compound	case	method	remark	ΔE_rxn of O vacancy filling (½F2 reference, charge 0 → +1, EF = EC, negative when favored) [eV]	ΔE_rxn of O vacancy filling (½F2 reference, charge +2 → +1, EF = EC, negative when favored) [eV]
one F atom replacing one O atom in a-InGaZnO4	per-site values, averaged	HSE06	a learned potential made the glass; not checked against measurements	-4.43	-4.50